Calculated properties

r²SCAN+rVV10 gives the band of the C-H stretch of CH bonded to two C and Ir (4 modes per cell) at the reacting site after the step O-H* + Ir(MeCp)(chd) → O-Ir(chd)* + MeCpH (chd = 1,3-cyclohexadiene) on OH-terminated α-cristobalite SiO<sub>2</sub>(101) with 4.9 single Si-OH groups per nm² (simulation cell of 1.6 nm²) (remark: such values missed their lab check in r2SCAN+rVV10; the product may have lower forms) a mean harmonic wavenumber weighted by IR intensity of 3146 cm⁻¹, an anharmonic wavenumber estimated from a Morse potential of 3017 cm⁻¹ and a ν̃_harm with H replaced by ²H of 2326 cm⁻¹.
rev-vdW-DF2 gives the band of the antisymmetric C-H stretch of CH3 bonded to Al (4 modes per cell) at the reacting site before the step AlMe2* → AlMe* + Me* (earlier: AlMe3 monomer dissociates at its bond to Me) on bare amorphous InGaZnO4 (1.2 nm² cell) (remark: such values missed their lab check in r2SCAN+rVV10; one small patch, and a learned potential made the glass) a mean harmonic wavenumber weighted by IR intensity of 2978 cm⁻¹.